Calculated properties

Hg$_{2}$Cd [I4/mmm, No. 139], (310) face by r2SCAN meta-GGA => surface energy σ 0.37 J/m2
ferroelectric LiTaO$_{3}$, (11-20) face by r2SCAN meta-GGA (remark: perhaps lowered by a distortion) => surface energy σ 1.43 J/m2
LiMgAlH$_{6}$ [P321, No. 150], (01-11) face by r2SCAN meta-GGA => surface energy σ 0.65 J/m2
NaCl-type KI, (210) face by r²SCAN+rVV10 => surface energy σ 0.23 J/m2 [observed: KI (Fm-3m): surface energy = 0.139 J/m² ((001) face, extrapolated to 0 K, cleavage or contact angle)]
AgSn$_{3}$P$_{4}$ [Pm-3m, No. 221], (310) face by DFT (PBEsol) => surface energy σ 0.63 J/m2
NaSn$_{2}$P$_{2}$ [R-3m, No. 166], (01-15) face by r2SCAN meta-GGA => surface energy σ 0.50 J/m2
CaLa$_{4}$Ti$_{4}$O$_{15}$ [P-3c1, No. 165], (01-16) face by r2SCAN meta-GGA (remark: perhaps lowered by a distortion) => surface energy σ 1.08 J/m2
WNiIr$_{2}$ [Cmcm, No. 63], (221) face, without spin polarization by DFT (PBEsol) => surface energy σ 3.04 J/m2
La$_{4}$Ti$_{3}$O$_{12}$ [R-3, No. 148], (0001) face by r2SCAN meta-GGA => surface energy σ 0.92 J/m2
TaNiB$_{2}$ [Pnma, No. 62], (101) face, without spin polarization by r2SCAN meta-GGA => surface energy σ 3.09 J/m2
UTc$_{3}$C [Pm-3m, No. 221], (310) face by DFT (PBEsol) => surface energy σ 2.80 J/m2
Nb [Im-3m], (211) surface by r2SCAN meta-GGA => surface energy σ 2.53 J/m2 [observed: Nb (Im-3m): mean surface energy = 2.21 J/m² (at melting point, in vacuum, zero creep)]
CaPd2Si2 [I4/mmm], (104) surface by r2SCAN meta-GGA => surface energy σ 1.20 J/m2
NaPd3Si2 [Imma], (010) surface by DFT (PBEsol) => surface energy σ 1.22 J/m2
rock salt MnTe, (111) face by r²SCAN+rVV10 (remark: may be polar) => surface energy σ 1.40 J/m2
rock salt SnSe, (100) face by r²SCAN+rVV10 => surface energy σ 0.34 J/m2
Pd2OCl2 [I41/amd], (110) surface, another cut by r²SCAN+rVV10 (remark: may be polar) => surface energy σ 1.10 J/m2
Ho$_{2}$ScTaO$_{7}$ [Imma, No. 74], (011) face, same facet, different termination by r2SCAN meta-GGA (remark: may be polar) => surface energy σ 1.29 J/m2
Nb$_{6}$SnBi [Pm-3, No. 200], (111) face by DFT (PBEsol) => surface energy σ 2.09 J/m2
Nb$_{6}$GaTe [Pm-3, No. 200], (221) face by DFT (PBEsol) => surface energy σ 2.13 J/m2
KLa$_{4}$Ti$_{3}$NbO$_{15}$ [P-3, No. 147], (0001) face, same facet, different termination by r2SCAN meta-GGA => surface energy σ 0.88 J/m2
WNiB$_{2}$ [P2$_{1}$/m, No. 11], (001) face, without spin polarization by r2SCAN meta-GGA => surface energy σ 2.46 J/m2
FeNiSi$_{2}$ [P2$_{1}$, No. 4], (001) face, without spin polarization by r2SCAN meta-GGA => surface energy σ 2.13 J/m2
TaNiAs$_{2}$ [Pnma, No. 62], (001) face, without spin polarization by r2SCAN meta-GGA => surface energy σ 0.84 J/m2
PrNi$_{2}$Si$_{2}$ [I4/mmm, No. 139], (105) face, without spin polarization by r2SCAN meta-GGA => surface energy σ 1.53 J/m2
Nb12AlSiSb2 [Fm-3], (110) surface by DFT (PBEsol) => surface energy σ 2.24 J/m2
YAgCd [P-62m], (11-21) surface by DFT (PBEsol) => surface energy σ 1.09 J/m2
PbPo [Fm-3m, No. 225], (210) face by r²SCAN+rVV10 => surface energy σ 0.39 J/m2
MgH$_{2}$ [I4$_{1}$/amd, No. 141], (001) face by r2SCAN meta-GGA => surface energy σ 0.52 J/m2
rock salt LaN, (100) face by r²SCAN+rVV10 => surface energy σ 0.78 J/m2
YRh$_{3}$C [Pm-3m, No. 221], (111) face by r2SCAN meta-GGA => surface energy σ 1.86 J/m2
cubic BAs [F-43m], (331) surface by r2SCAN meta-GGA (remark: may be polar) => surface energy σ 1.90 J/m2